Simulation summary

the first transition state in the aqueous cleavage of the Si-Sb bond of Si(OH)3-SbH2 (a cluster model of antimony-doped silicon) by OH⁻ (3 further explicit waters, etchant at 1 mol/L, associative path; at this point: Si-O forms) was studied in B3LYP-D4/C-PCM, where its Si-Sb distance (bond to the leaving group) equals 2.591 Å, its magnitude of the imaginary frequency equals 143 cm-1, its Si-O distance (forming bond) equals 2.455 Å and its angle between the forming bond and the bond to the leaving group equals 77 degrees.